Simulation summary

At the r²SCAN level, Sr3TcO6 (space group P21/c) shows a magnetisation of 0.080 T and a spin polarisation at Fermi level of 100 %.
According to r2SCAN+U+rVV10, RbAgCrBr6 (space group #149) has a magnetisation of 0.078 T and a spin polarisation at Fermi level of 100 %.
According to r2SCAN+U, Zn3Ni2Mn4O12 (space group #15) has a magnetisation of 0.54 T.
At the r2SCAN+U level, Fe2V3Sb(PO4)6 (space group #1) shows a magnetisation of 0.053 T.
According to r²SCAN, V5Ru4Pt (space group #123) has a magnetisation of 0.081 T and a spin polarisation at Fermi level of 28 %.
At the r²SCAN level, cobalt distannide (space group #12) shows a magnetisation of 0.18 T and a spin polarisation at Fermi level of -11 %.
According to r2SCAN+rVV10, C6H20FeN14O8 (space group #2) has a magnetisation of 0.10 T.
According to r2SCAN+rVV10, BaEu2I6 (space group P-31m) has a magnetisation of 0.38 T.
At the r²SCAN level, Sc6Mg5Ga (space group #65) shows a magnetisation of 0.043 T and a spin polarisation at Fermi level of -3 %.
According to r²SCAN, CrSbS (space group #198) has a magnetisation of 0.58 T.
At the r2SCAN+U level, Cu2TaF8 (space group #164) shows a magnetisation of 0.080 T and a spin polarisation at Fermi level of -100 %.
At the r²SCAN level, La5Zn2Al (space group I4/mcm) shows a magnetisation of 0.017 T and a spin polarisation at Fermi level of 14 %.
At the r²SCAN level, BiInRuO6 (space group #163) shows a magnetisation of 0.21 T and a spin polarisation at Fermi level of 74 %.
According to r2SCAN+U, BaV13O18 (space group P1) has a magnetisation of 0.10 T.
At the r2SCAN+U level, FrTi3F9 (space group C2/m) shows a magnetisation of 0.23 T and a spin polarisation at Fermi level of 100 %.
According to r²SCAN, Sr2Ca6Pd (space group #225) has a magnetisation of 0.039 T and a spin polarisation at Fermi level of -6 %.
According to r2SCAN+U+rVV10, CsCoRhCl6 (space group #5) has a magnetisation of 0.14 T.
According to r2SCAN+U, ordered Ba0.8Sr0.2FeO3 (space group #123) has a magnetisation of 0.76 T and a spin polarisation at Fermi level of 62 %.
According to r2SCAN+U, Ba5Co5O13Cl (space group C2/m) has a magnetisation of 0.034 T.
According to r2SCAN+U, Na3Ni3AsO8 (space group #2) has a magnetisation of 0.29 T.
At the r2SCAN+U level, Li4Cr2(HPO4)3(PO4) (space group #1) shows a magnetisation of 0.28 T.
At the r2SCAN+U+rVV10 level, LiV3Cl8 (space group #166) shows a magnetisation of 0.36 T and a spin polarisation at Fermi level of 100 %.
According to r2SCAN+rVV10, Ba4BiP2 (space group I-42d) has a magnetisation of 0.025 T and a spin polarisation at Fermi level of -34 %.
According to r2SCAN+U, BaNbV2O8 (space group C2/m) has a magnetisation of 0.060 T and a spin polarisation at Fermi level of 99 %.
At the r2SCAN+U level, BaNpO2(PO4)·H2O (space group #14) shows a magnetisation of 0.074 T.
According to r2SCAN+U, Bi2NpMoO8 (space group #12) has a magnetisation of 0.20 T.
At the r2SCAN+U level, vanadium(III) phosphate (space group #9) shows a magnetisation of 0.39 T.
According to r²SCAN, Rh9PdPt2 (space group #123) has a magnetisation of 0.15 T and a spin polarisation at Fermi level of 7 %.
At the r²SCAN level, CaY3Fe (space group #221) shows a magnetisation of 0.005 T and a spin polarisation at Fermi level of 24 %.
At the r2SCAN+U level, Rb2PuHCl6 (space group #2) shows a magnetisation of 0.19 T.
At the r²SCAN level, Tl2CoCr2Se6 (space group C2/m) shows a magnetisation of 0.24 T and a spin polarisation at Fermi level of 60 %.
According to r2SCAN+rVV10, La6NiSb2 (space group #189) has a magnetisation of 0.043 T and a spin polarisation at Fermi level of -7 %.